Formula	Symmetry	Theory	Result
Ba1 Bi1 O6 Pt1	No. 149	r2SCAN	root-mean-square displacement of barium along the c axis at 298 K 0.089 angstrom; rms displacement of Ba perpendicular to c at 298 K 0.113 angstrom; root-mean-square displacement of bismuth along the c axis at 298 K 0.099 angstrom; rms displacement of Bi perpendicular to c at 298 K 0.084 angstrom; root-mean-square displacement of platinum along the c axis at 298 K 0.091 angstrom; rms displacement of Pt perpendicular to c at 298 K 0.080 angstrom
NiTi4(PO4)6	R-3	r2SCAN+U	root-mean-square displacement of oxygen along the c axis at 298 K 0.097 angstrom; rms displacement of O perpendicular to c at 298 K 0.097 angstrom
F7 Sr1 Ta1	No. 11	r2SCAN	rms displacement of F along the a axis at 298 K 0.123 angstrom; root-mean-square displacement of fluorine atoms along b at 298 K 0.134 angstrom; root-mean-square displacement of fluorine along the c axis at 298 K 0.125 angstrom
In1 K1 Te2	No. 140	r2SCAN+rVV10	root-mean-square displacement of potassium along the c axis at 298 K 0.148 angstrom; rms displacement of K perpendicular to c at 298 K 0.170 angstrom; root-mean-square displacement of indium along the c axis at 298 K 0.106 angstrom; rms displacement of In perpendicular to c at 298 K 0.144 angstrom; root-mean-square displacement of tellurium along the c axis at 298 K 0.125 angstrom; rms displacement of Te perpendicular to c at 298 K 0.134 angstrom
Cu1 Ni2 O8 P2	No. 14	r2SCAN+U	rms displacement of P along the a axis at 298 K 0.064 angstrom; root-mean-square displacement of phosphorus atoms along b at 298 K 0.062 angstrom; root-mean-square displacement of phosphorus along the c axis at 298 K 0.063 angstrom; rms displacement of O along the a axis at 298 K 0.084 angstrom; root-mean-square displacement of oxygen atoms along b at 298 K 0.077 angstrom; root-mean-square displacement of oxygen along the c axis at 298 K 0.084 angstrom
Cu1 Lu2 O14 S2 Te2	No. 2	r2SCAN	rms displacement of Te along the a axis at 298 K 0.079 angstrom; root-mean-square displacement of tellurium atoms along b at 298 K 0.099 angstrom; root-mean-square displacement of tellurium along the c axis at 298 K 0.092 angstrom; rms displacement of S along the a axis at 298 K 0.086 angstrom; root-mean-square displacement of sulfur atoms along b at 298 K 0.090 angstrom; root-mean-square displacement of sulfur along the c axis at 298 K 0.093 angstrom
Al2 Mn1 Te4	No. 82	r2SCAN+rVV10	root-mean-square displacement of manganese along the c axis at 298 K 0.135 angstrom; rms displacement of Mn perpendicular to c at 298 K 0.125 angstrom; root-mean-square displacement of aluminum along the c axis at 298 K 0.113 angstrom; rms displacement of Al perpendicular to c at 298 K 0.119 angstrom; root-mean-square displacement of tellurium along the c axis at 298 K 0.117 angstrom; rms displacement of Te perpendicular to c at 298 K 0.117 angstrom
orthorhombic SrSnO3	No. 62	r2SCAN	rms displacement of O along the a axis at 298 K 0.090 angstrom; root-mean-square displacement of oxygen atoms along b at 298 K 0.087 angstrom; root-mean-square displacement of oxygen along the c axis at 298 K 0.084 angstrom
Ba3 Mg1 O9 Rh2	No. 194	r2SCAN	root-mean-square displacement of barium along the c axis at 298 K 0.090 angstrom; rms displacement of Ba perpendicular to c at 298 K 0.082 angstrom; root-mean-square displacement of magnesium along the c axis at 298 K 0.073 angstrom; rms displacement of Mg perpendicular to c at 298 K 0.072 angstrom; root-mean-square displacement of rhodium along the c axis at 298 K 0.060 angstrom; rms displacement of Rh perpendicular to c at 298 K 0.060 angstrom
AlO(OH)	Pmn21	r2SCAN	rms displacement of H along the a axis at 298 K 0.130 angstrom; root-mean-square displacement of hydrogen atoms along b at 298 K 0.108 angstrom; root-mean-square displacement of hydrogen along the c axis at 298 K 0.111 angstrom
O6 Te1 Y2	No. 14	r2SCAN	rms displacement of O along the a axis at 298 K 0.084 angstrom; root-mean-square displacement of oxygen atoms along b at 298 K 0.082 angstrom; root-mean-square displacement of oxygen along the c axis at 298 K 0.092 angstrom
Ag2 Be1 Si1 Te4	No. 82	r2SCAN+rVV10	root-mean-square displacement of silver along the c axis at 298 K 0.165 angstrom; rms displacement of Ag perpendicular to c at 298 K 0.159 angstrom; root-mean-square displacement of beryllium along the c axis at 298 K 0.125 angstrom; rms displacement of Be perpendicular to c at 298 K 0.125 angstrom; root-mean-square displacement of silicon along the c axis at 298 K 0.105 angstrom; rms displacement of Si perpendicular to c at 298 K 0.106 angstrom
As1 Ca4 N1 Te1	No. 63	r2SCAN+rVV10	rms displacement of Ca along the a axis at 298 K 0.115 angstrom; root-mean-square displacement of calcium atoms along b at 298 K 0.104 angstrom; root-mean-square displacement of calcium along the c axis at 298 K 0.112 angstrom; rms displacement of As along the a axis at 298 K 0.104 angstrom; root-mean-square displacement of arsenic atoms along b at 298 K 0.086 angstrom; root-mean-square displacement of arsenic along the c axis at 298 K 0.106 angstrom
Ge2 P2 S6	No. 14	r2SCAN	rms displacement of Ge along the a axis at 298 K 0.122 angstrom; root-mean-square displacement of germanium atoms along b at 298 K 0.149 angstrom; root-mean-square displacement of germanium along the c axis at 298 K 0.149 angstrom; rms displacement of P along the a axis at 298 K 0.093 angstrom; root-mean-square displacement of phosphorus atoms along b at 298 K 0.118 angstrom; root-mean-square displacement of phosphorus along the c axis at 298 K 0.110 angstrom
Co1 In1 O6 Te1	No. 149	r2SCAN+U	root-mean-square displacement of cobalt along the c axis at 298 K 0.059 angstrom; rms displacement of Co perpendicular to c at 298 K 0.049 angstrom; root-mean-square displacement of indium along the c axis at 298 K 0.058 angstrom; rms displacement of In perpendicular to c at 298 K 0.062 angstrom; root-mean-square displacement of tellurium along the c axis at 298 K 0.056 angstrom; rms displacement of Te perpendicular to c at 298 K 0.048 angstrom
N3 Sc1 W1	No. 11	r2SCAN	rms displacement of Sc along the a axis at 298 K 0.069 angstrom; root-mean-square displacement of scandium atoms along b at 298 K 0.069 angstrom; root-mean-square displacement of scandium along the c axis at 298 K 0.070 angstrom; rms displacement of W along the a axis at 298 K 0.058 angstrom; root-mean-square displacement of tungsten atoms along b at 298 K 0.053 angstrom; root-mean-square displacement of tungsten along the c axis at 298 K 0.058 angstrom
Al2 O14 P4 Sr1	No. 2	r2SCAN	rms displacement of P along the a axis at 298 K 0.061 angstrom; root-mean-square displacement of phosphorus atoms along b at 298 K 0.061 angstrom; root-mean-square displacement of phosphorus along the c axis at 298 K 0.064 angstrom; rms displacement of O along the a axis at 298 K 0.084 angstrom; root-mean-square displacement of oxygen atoms along b at 298 K 0.084 angstrom; root-mean-square displacement of oxygen along the c axis at 298 K 0.083 angstrom
B2 Ba1 O6 Zn2	No. 19	r2SCAN	rms displacement of B along the a axis at 298 K 0.089 angstrom; root-mean-square displacement of boron atoms along b at 298 K 0.103 angstrom; root-mean-square displacement of boron along the c axis at 298 K 0.092 angstrom; rms displacement of O along the a axis at 298 K 0.107 angstrom; root-mean-square displacement of oxygen atoms along b at 298 K 0.138 angstrom; root-mean-square displacement of oxygen along the c axis at 298 K 0.111 angstrom
Al3 Pt5	No. 55	r2SCAN	rms displacement of Pt along the a axis at 298 K 0.079 angstrom; root-mean-square displacement of platinum atoms along b at 298 K 0.079 angstrom; root-mean-square displacement of platinum along the c axis at 298 K 0.069 angstrom; rms displacement of Al along the a axis at 298 K 0.084 angstrom; root-mean-square displacement of aluminum atoms along b at 298 K 0.080 angstrom; root-mean-square displacement of aluminum along the c axis at 298 K 0.078 angstrom
Ca3(BO3)As	P63/mmc	r2SCAN	root-mean-square displacement of oxygen along the c axis at 298 K 0.107 angstrom; rms displacement of O perpendicular to c at 298 K 0.085 angstrom
C49 HfSi2	-	r2SCAN	rms displacement of Hf along the a axis at 298 K 0.054 angstrom; root-mean-square displacement of hafnium atoms along b at 298 K 0.057 angstrom; root-mean-square displacement of hafnium along the c axis at 298 K 0.055 angstrom; rms displacement of Si along the a axis at 298 K 0.067 angstrom; root-mean-square displacement of silicon atoms along b at 298 K 0.075 angstrom; root-mean-square displacement of silicon along the c axis at 298 K 0.064 angstrom
S2 Zr1	No. 166	r2SCAN+rVV10	root-mean-square displacement of zirconium along the c axis at 298 K 0.153 angstrom; rms displacement of Zr perpendicular to c at 298 K 0.082 angstrom; root-mean-square displacement of sulfur along the c axis at 298 K 0.115 angstrom; rms displacement of S perpendicular to c at 298 K 0.096 angstrom
Fe1 Pd1 Sb2 Ti2	No. 122	r2SCAN	root-mean-square displacement of titanium along the c axis at 298 K 0.072 angstrom; rms displacement of Ti perpendicular to c at 298 K 0.072 angstrom; root-mean-square displacement of iron along the c axis at 298 K 0.067 angstrom; rms displacement of Fe perpendicular to c at 298 K 0.068 angstrom; root-mean-square displacement of palladium along the c axis at 298 K 0.069 angstrom; rms displacement of Pd perpendicular to c at 298 K 0.068 angstrom
F6 O1 Sr4	No. 137	r2SCAN	root-mean-square displacement of strontium along the c axis at 298 K 0.087 angstrom; rms displacement of Sr perpendicular to c at 298 K 0.087 angstrom; root-mean-square displacement of oxygen along the c axis at 298 K 0.103 angstrom; rms displacement of O perpendicular to c at 298 K 0.089 angstrom; root-mean-square displacement of fluorine along the c axis at 298 K 0.104 angstrom; rms displacement of F perpendicular to c at 298 K 0.108 angstrom
Ca7 Ir1 N6	No. 72	r2SCAN	rms displacement of N along the a axis at 298 K 0.083 angstrom; root-mean-square displacement of nitrogen atoms along b at 298 K 0.084 angstrom; root-mean-square displacement of nitrogen along the c axis at 298 K 0.095 angstrom
Ce2 In8 Rh1	No. 123	r2SCAN	root-mean-square displacement of cerium along the c axis at 298 K 0.077 angstrom; rms displacement of Ce perpendicular to c at 298 K 0.076 angstrom; root-mean-square displacement of rhodium along the c axis at 298 K 0.086 angstrom; rms displacement of Rh perpendicular to c at 298 K 0.078 angstrom; root-mean-square displacement of indium along the c axis at 298 K 0.096 angstrom; rms displacement of In perpendicular to c at 298 K 0.102 angstrom
Ca1 Ni4 O8	No. 166	r2SCAN+U	root-mean-square displacement of calcium along the c axis at 298 K 0.083 angstrom; rms displacement of Ca perpendicular to c at 298 K 0.097 angstrom; root-mean-square displacement of nickel along the c axis at 298 K 0.088 angstrom; rms displacement of Ni perpendicular to c at 298 K 0.052 angstrom; root-mean-square displacement of oxygen along the c axis at 298 K 0.092 angstrom; rms displacement of O perpendicular to c at 298 K 0.067 angstrom
B6 Cr1 In1 O18 Sr6	No. 148	r2SCAN+U	root-mean-square displacement of strontium along the c axis at 298 K 0.080 angstrom; rms displacement of Sr perpendicular to c at 298 K 0.082 angstrom; root-mean-square displacement of indium along the c axis at 298 K 0.065 angstrom; rms displacement of In perpendicular to c at 298 K 0.070 angstrom; root-mean-square displacement of chromium along the c axis at 298 K 0.058 angstrom; rms displacement of Cr perpendicular to c at 298 K 0.066 angstrom
Na2 O3 Zn2	No. 96	r2SCAN	root-mean-square displacement of sodium along the c axis at 298 K 0.116 angstrom; rms displacement of Na perpendicular to c at 298 K 0.117 angstrom; root-mean-square displacement of zinc along the c axis at 298 K 0.089 angstrom; rms displacement of Zn perpendicular to c at 298 K 0.089 angstrom; root-mean-square displacement of oxygen along the c axis at 298 K 0.097 angstrom; rms displacement of O perpendicular to c at 298 K 0.100 angstrom
CaCuP2O7	P21/c	r2SCAN	rms displacement of P along the a axis at 298 K 0.071 angstrom; root-mean-square displacement of phosphorus atoms along b at 298 K 0.071 angstrom; root-mean-square displacement of phosphorus along the c axis at 298 K 0.068 angstrom; rms displacement of O along the a axis at 298 K 0.093 angstrom; root-mean-square displacement of oxygen atoms along b at 298 K 0.092 angstrom; root-mean-square displacement of oxygen along the c axis at 298 K 0.088 angstrom
Ge3 La2 Zn6	No. 189	r2SCAN	root-mean-square displacement of lanthanum along the c axis at 298 K 0.074 angstrom; rms displacement of La perpendicular to c at 298 K 0.077 angstrom; root-mean-square displacement of zinc along the c axis at 298 K 0.123 angstrom; rms displacement of Zn perpendicular to c at 298 K 0.103 angstrom; root-mean-square displacement of germanium along the c axis at 298 K 0.078 angstrom; rms displacement of Ge perpendicular to c at 298 K 0.082 angstrom
Cr1 N4 Zn3	No. 31	r2SCAN	rms displacement of Zn along the a axis at 298 K 0.078 angstrom; root-mean-square displacement of zinc atoms along b at 298 K 0.078 angstrom; root-mean-square displacement of zinc along the c axis at 298 K 0.078 angstrom; rms displacement of Cr along the a axis at 298 K 0.057 angstrom; root-mean-square displacement of chromium atoms along b at 298 K 0.056 angstrom; root-mean-square displacement of chromium along the c axis at 298 K 0.057 angstrom